With r2SCAN meta-GGA, we obtain for Sc₂CrAlC (space group P4/mmm, #123) an atomic volume of 16.1 Å^3/atom.
With r2SCAN+rVV10, we obtain for RbTlS₅ (space group Cm, #8) a me* (8° from a*) of 0.50 mₑ, an effective electron mass at 8° to the c direction of 2.2 mₑ and an electron m* (∥ b) of 5.0 mₑ.
With r2SCAN meta-GGA, we obtain for Na₃ScNp₂S₆ (space group C2/m, #12) an electron m* (∥ b) of 0.34 mₑ, an a-axis electron effective mass of 0.38 mₑ and a conduction-band effective mass normal to the (001) plane of 0.89 mₑ.
Calculations on GdH₂Br (space group R3̄m, #166) with r2SCAN+rVV10 yield an electron effective mass m* of 3.80 mₑ.
With r2SCAN meta-GGA, we obtain for AgGaSn₂ (space group P4/mmm, #123) a real part of the dielectric function at 633 nm of -30 and an imaginary part of the relative permittivity at 633 nm of 32.
Calculations on ZrNb2 (space group I4/mmm) with r2SCAN meta-GGA yield a Nb quadrupolar coupling constant CQ (absolute value) of 39.0 MHz and a Nb NQR frequency ν_NQR (highest line) of 6.50 MHz.
Calculations on SrLaPt₄ (space group F4̄3m, #216) with r2SCAN meta-GGA yield a reflectance at a wavelength of 450 nm of 46 %, a reflectance at a wavelength of 550 nm of 59 %, a reflectance at a wavelength of 633 nm of 63 % and a reflectance at a wavelength of 650 nm of 62 %.
With r2SCAN meta-GGA, we obtain for Pt₁₃B₂ (space group P1̄, #2) a Fermi-level DOS including spin-orbit effects of 0.62 per eV per atom and a cohesive energy with SOC of 5.36 eV/atom.
With r2SCAN meta-GGA, we obtain for Ni₆SnSb (space group P4/mmm, #123) an orbital-resolved DOS at EF for Ni 3d (eV⁻¹ per Ni atom) of 0.47, an orbital-resolved DOS at EF for Sn 5s (eV⁻¹ per Sn atom) of 0.006, an orbital-resolved DOS at EF for Sn 5p (eV⁻¹ per Sn atom) of 0.24, an orbital-resolved DOS at EF for Sb 5s (eV⁻¹ per Sb atom) of 0.008 and an orbital-resolved DOS at EF for Sb 5p (eV⁻¹ per Sb atom) of 0.35.
With r2SCAN meta-GGA, we obtain for La2Au2Ge3 (space group Cmcm) a ⟨ε2^inter⟩ (800–2500 nm) of 31.
Calculations on CsLiSnTe2 (space group C2/m) with r2SCAN+rVV10 yield a tellurium 5s band centre (filled states only, valence band top at zero) of -10.41 eV, a 5p orbital population per Te atom (occupied states) of 4.8 and a tellurium 5p band centre (filled states only, valence band top at zero) of -1.65 eV.
With r2SCAN meta-GGA, we obtain for MgRh₅ (space group Cm, #8) a mean Mg Bader volume of 5.0 Å^3 and a mean Rh Bader volume of 15.9 Å^3.
With r2SCAN with spin–orbit coupling, we obtain for Cs3NaNp2O9 (space group P-3m1) a spin splitting of the valence band of 0.00 meV, a valence-band spin-splitting coefficient α of 0.00 eV Å, a spin splitting ΔCB of 0.00 meV and a SOC-induced spin-splitting parameter α (conduction band) of 0.00 eV Å.
With r2SCAN+rVV10 shifted to the HSE06 gap, we obtain for NaRuH₂Cl₈ (space group C2/m, #12) a static index of refraction (electronic only) of 2.15, a high-frequency dielectric constant of 4.61, a real refractive index (589 nm) of 2.86, a static electronic birefringence of 0.122, a Δn at 589 nm of 0.571 and a threshold energy for direct absorption of 1 per micrometer of 1.76 eV.
With r2SCAN meta-GGA, we obtain for Ag2ZnAuF6 (space group P-1) a 2p orbital population per F atom (occupied states) of 5.7 and a fluorine 2p band centre (filled states only, valence band top at zero) of -4.11 eV.
With r2SCAN meta-GGA, we obtain for Ti₂Zn₃Ga (space group Pmm2, #25) an absorption cross section per unit volume of a small sphere in water from 400 to 700 nm of 15 μm²/μm³ and an absorption cross section per unit volume of a small sphere in water from 700 to 1350 nm of 5.4 μm²/μm³.
Calculations on Y₂Rh₂Al (space group Immm, #71) with r2SCAN meta-GGA yield a G of 34.5 GPa, a Young's modulus (Y) of 93.9 GPa, a ν of 0.36, a density of 6.79 g/cm3, a bulk modulus −V(∂P/∂V) of 111 GPa and a universal anisotropy index A^U of 1.4.
Calculations on SrMg6Ag2 (space group P4/mmm) with r2SCAN meta-GGA yield an average partial charge on strontium by Bader partitioning of 1.38 e, an average partial charge on magnesium by Bader partitioning of 0.49 e and an average partial charge on silver by Bader partitioning of -2.17 e.
With r2SCAN meta-GGA, we obtain for LaNi₂Zn₂ (space group I4/mmm, #139) an absorption cross section per unit volume of a small sphere in water from 400 to 700 nm of 15 μm²/μm³ and an absorption cross section per unit volume of a small sphere in water from 700 to 1350 nm of 5.3 μm²/μm³.
With r2SCAN meta-GGA, we obtain for sternbergite (AgFe₂S₃) a G of 13.0 GPa, a Young's modulus (Y) of 35.2 GPa, a ν of 0.35, a density of 4.24 g/cm3, a bulk modulus −V(∂P/∂V) of 35.4 GPa and a universal anisotropy index A^U of 1.6. Experimentally, it has a density of 4.303 g/cm³ (sternbergite, 298 K, X-ray cell volume).
With r2SCAN meta-GGA, we obtain for CaCu₂Al₃ (space group P6/mmm, #191) a 3d orbital population per Cu atom (occupied states) of 9.7, a normalized first moment of the occupied Cu 3d projected density of states about EF of -3.65 eV, a 3p orbital population per Al atom (occupied states) of 2.7 and a normalized first moment of the occupied Al 3p projected density of states about EF of -3.21 eV.
Calculations on MnSn₃S₆ (space group P2₁/m, #11) with r2SCAN meta-GGA yield a shortest Mn–S bond length of 2.46 angstrom and a shortest Sn–S bond length of 2.50 angstrom.
With r2SCAN meta-GGA, we obtain for Ti₂CoNiPt₂Al₂ (space group P4̄m2, #115) a G of 61.0 GPa, a Young's modulus (Y) of 165 GPa, a ν of 0.36, a density of 9.80 g/cm3, a bulk modulus −V(∂P/∂V) of 191 GPa and a universal anisotropy index A^U of 2.4.
With r2SCAN+U, we obtain for Er2Cu(SO4)2(TeO3)2 (space group P-1) a Vzz at the Cu nucleus of -18.6 ×10²¹ V/m², an EFG asymmetry (Cu) of 0.46, a Cu quadrupolar coupling constant CQ (absolute value) of 99.0 MHz, a Cu NQR frequency ν_NQR (highest line) of 51.2 MHz, a Vzz at the Te nucleus of -49.5 ×10²¹ V/m² and an EFG asymmetry (Te) of 0.19.